First-principles data

At the r²SCAN-D4/SMD//B3LYP-D4 with 12 explicit outer waters level, the dissociation equilibrium [Ce(C4H4O6)(H2O)6]²⁺ ⇄ H⁺ + [Ce(C4H4O6)(OH)(H2O)4]⁺ + H2O in aqueous medium (ligand, in any protonation state: L-tartrate) (remark: the same calculation in ωB97M-V/SMD missed its lab check; the method's mean absolute error on like measurements is 2.6 log units) shows a negative base-10 logarithm of the acid dissociation constant at 25 °C of -0.1.